Calculated properties

| formula | case | functional | remark | core-level Zn 2p3/2 binding energy (from the vacuum level of the adsorbate-free surface, calibrated to one measured line) [eV] |
|---|---|---|---|---|
| pristine wurtzite ZnO(10-10) | surface Zn atom (bonded to 2 O, and to 2 Cl of the adsorbate; 0.2 Å above the adsorbate-free surface's top heavy atom) beside the adsorbed product of the step MoO2Cl* → MoO2* + Cl* (earlier: MoO2Cl2 dissociates at its bond to Cl), surface concentration Γ = 0.75 nm⁻² | HSE06 ΔSCF on r2SCAN+rVV10 geometries | its lab check passed, but had no case like this; its calibration, in a metal, may not carry over; the product may have lower forms | 1027.24 |
| clean a-InGaZnO4 slab | surface Zn atom (bonded to 3 O, and to N of the adsorbate; 1.6 Å below the adsorbate-free surface's top heavy atom) beside reacted Ti(NMe2)4 (split into C6H18N3Ti (on O and Zn) and C2H6N (on Ga)), surface concentration Γ = 0.86 nm⁻² | PBEsol ΔSCF on r2SCAN+rVV10 geometries | its lab check passed, but had no case like this; one small patch, and a learned potential made the glass; its calibration, in a metal, may not carry over; other products may be lower | 1026.95 |